Calculated properties

CdHg$_{4}$SeS$_{2}$Te$_{2}$ (Cm, #8) by GGA-PBEsol -> polycrystalline shear wave velocity 1.399 km s⁻¹, θ$_{D}$ from the mean sound velocity 152.1 K
SnHfO$_{3}$ (P2$_{1}$/m, #11) by r²SCAN -> polycrystalline shear wave velocity 2.710 km s⁻¹, θ$_{D}$ from the mean sound velocity 368.6 K
BeMg$_{3}$TeS$_{3}$ (Cm, #8) by GGA-PBEsol -> polycrystalline shear wave velocity 2.688 km s⁻¹, θ$_{D}$ from the mean sound velocity 318.1 K
Y$_{2}$Co$_{4}$SiGeAs$_{2}$ (Amm2, #38) by PET-OMat-S (machine-learned potential) -> polycrystalline shear wave velocity 2.854 km s⁻¹, θ$_{D}$ from the mean sound velocity 380.5 K